| formula | case | method | remark | result |
|---|---|---|---|---|
| vitreous Si4O5N2 | one NO molecule, diffusion bottleneck of a single cell, ring with 7 Si, 3 N and 4 O, center 2.13 Å from the nearest atom of the guest-free host, shortest contact d(N–O) = 2.39 Å | rev-vdW-DF2 on r2SCAN+rVV10 geometries | not checked against measurements; a learned potential made the glass; the search can miss sites where the gas takes an electron or reacts | overall permeation barrier along the optimal minimum-energy path (MEP) through the glass, referenced to the isolated gas species 1.71 eV; E_TS − E_min for diffusion (TS: highest point of the easiest path through the glass, min: lowest-energy site) 1.88 eV |
| H-terminated Si(001)-(2×1) | reaction SnCl2(g) + H* → SnHCl2* (insertion in a surface bond) at a surface Ge atom next to Ge, lateral cell size 2.36 nm² | r2SCAN+rVV10 | - | ZPVE correction to ΔE‡ referenced to the adsorbed reactants -0.05 eV; ZPE(TS) − ZPE(separated reactants) -0.04 eV; zero-point vibrational energy (ZPVE) correction to the adsorption energy prior to reaction 0.01 eV; zero-point correction to the reaction energy (from the separated reactants to the product) 0.01 eV |
| Si(100)-(2×1), with one H on each dimer atom versus methylated amorphous SiO2 (a model of SiOCH), with 2.8 Si-CH3 and 1.4 OH per nm² | initial uptake of Si2Cl6 after the inhibitor (dimethylamino)trimethylsilane (100 Pa; a full layer wherever it stays), under 10 Pa of precursor | transition-state theory on r2SCAN+rVV10 (no better than guessing on published processes) | this method missed its lab check on sticking probabilities; first steps on ideal surfaces, not a film's selectivity; one patch of a glass that a learned potential made; the limits are for a further step that takes 1 s or no time; the slab may have a lower form; this approach missed its lab check on selectivity; uptake on SiOCH may be too low | lower bound on log10 of the ratio of the uptake rate on H-terminated Si to that on SiOCH at 250 °C -4.1; lower bound on log10 of the ratio of the uptake rate on H-terminated Si to that on SiOCH at 400 °C -3.0; lower bound on log10 of the ratio of the uptake rate on H-terminated Si to that on SiOCH at 550 °C -2.2; log₁₀ of the H-terminated Si to SiOCH uptake-rate ratio at 250 °C (upper limit) -1.0; log₁₀ of the H-terminated Si to SiOCH uptake-rate ratio at 400 °C (upper limit) -0.5; log₁₀ of the H-terminated Si to SiOCH uptake-rate ratio at 550 °C (upper limit) -0.2 |
| CH3C(C)OH on the Ru/Si-terminated CsCl-type RuSi(110) surface | - | rev-vdW-DF2 | - | Bader net charge Q_ads -0.86 e; Δφ on adsorption at 0.97 nm² per adsorbate -0.41 eV; highest-frequency harmonic mode of the adsorbate 3304 cm-1 |
| gas-phase dissociative ionization e⁻ + Mo(NtBu)(NMe2) → Mo(NtBu)⁺ + NMe2 + 2 e⁻ | - | PBE0-D3(BJ)//ωB97X-D3(BJ) | not checked against measurements | thermochemical threshold at 0 K 9.37 eV |
| gas-phase dissociative electron attachment e⁻ + InMe2(NMe3) → InMe2⁻ + NMe3 | - | ωB97M-V//ωB97X-D3(BJ) | not checked against measurements | thermochemical threshold at 0 K -0.55 eV |
| bcc Mo(100) after random deposition of 8.2 H atoms/nm² and subsequent annealing | mean over 2 configurations, 159 Å² surface unit cell | r2SCAN + Boltzmann transport | this method missed its lab check; the bare face reconstructs in this cell | fraction of drift momentum lost in surface scattering, 1 - p (0 if specular) 0.879; Δρ·d per surface, thick-film limit 11.24 μΩ cm nm |
| an isolated pair of neutral Se and Ir atoms | lowest electronic state found | scalar-relativistic r2SCAN | - | energy of the second-lowest electron configuration found relative to the lowest at r = 2 Å 0.41 eV |
| gaseous Ru(CO)3(OH2) | name: aquatricarbonylruthenium | ωB97M-V//ωB97X-D3(BJ) | not checked against measurements | vertical ionization energy 7.56 eV; adiabatic ionization energy 6.59 eV; VEA 0.36 eV; AEA (anion consists of loosely bound fragments) 1.05 eV; vertical electron detachment energy of the weakly bound anionic fragment complex 2.28 eV |
| hydrogen interstitial defect in amorphous In-Ga-Zn oxide of metal composition In:Ga:Zn = 2:2:1 | - | HSE06 | a learned potential made the glass; not checked against measurements | site-to-site spread (SD) of the lowest single-hop O–O proton transfer barrier, q = +1 0.20 eV |
| interstitial oxygen in amorphous indium zinc oxide (In:Zn = 1:1) | at a site where it rests at charge 0 as a peroxide ion, with O bonded to Zn at 2.16 Å, In at 2.18 Å, In at 2.30 Å, and O bonded to Zn at 2.16 Å, In at 2.16 Å, In at 2.39 Å, Fermi level at the conduction band minimum, against ½O2 | HSE06 | a learned potential made the glass; not checked against measurements, and a related check on crystals missed; one site in one model | formation energy at charge 0 0.93 eV; formation energy at charge -2 -0.45 eV |
| gas-phase dissociative ionization e⁻ + InMe2(acac) → InMe(acac)⁺ + CH3 + 2 e⁻ | acac: acetylacetonato | r2SCAN-D4//ωB97X-D3(BJ) | not checked against measurements | thermochemical threshold at 0 K 8.38 eV |
| Ru(0001) surface with a 1/4 ML p(2×2) oxygen adlayer in hcp hollow sites | surface Ru atom (bonded to 9 Ru, and to O of the adsorbate; 1.2 Å below the adsorbate-free surface's top heavy atom) beside intact adsorbed MeOH, surface coverage 0.99 nm⁻² | RPBE ΔSCF on r2SCAN+rVV10 geometries | - | E_B(Ru 3d5/2) (E_F = 0, calibrated to one experimental line) 279.72 eV; Ru 3d5/2 chemical shift referenced to the substrate's own Ru 3d5/2 line -0.28 eV |
| Si28B6P4O75 model of BPSG with three B and two P for every 14 Si | one CO2 molecule, lowest-energy site in one cell, centered 2.95 Å from the nearest atom of the pristine glass, shortest contact C–O 2.94 Å | PBE0-D3(BJ) on r2SCAN+rVV10 geometries | not checked against measurements; the glass is a bond-switching model | energy of solution from the gas phase (negative if energetically favourable) -0.38 eV |
| clean Si(111)-2×2 with adatoms | band of the umbrella of SiH3 bonded to Si (one mode per cell) at the reacting site after the step Si2H6(g) → Si2H5* + H* (at an adatom and the nearest rest atom (bare Si and bare Si)), A_cell = 1.5 nm² | rev-vdW-DF2 | not checked against measurements; the product may have lower forms | surface-normal component of the infrared intensity per cell 15 km/mol |
| a-SiOCN (11 at.% H, Si40O40N18C10H14 supercell) | reaction Si-O + NH3 → Si-NH2 + H-O of one molecule with one Si-O bond, at one 1.65 Å bond picked for a low transition state and for a low product, with the attacked Si bonded to 2 O and 2 N, and the leaving O to 2 Si at an angle of 134° to the bond, with the molecule beside it, before it reacts | r2SCAN+rVV10 | the glass is a bond-switching model | Bader charge on the attacked Si atom 3.18 e; AIM charge on the departing oxygen atom -1.63 e; Bader effective charge of the N atom originating from the molecule -1.21 e; net Bader charge on the transferring H 0.41 e |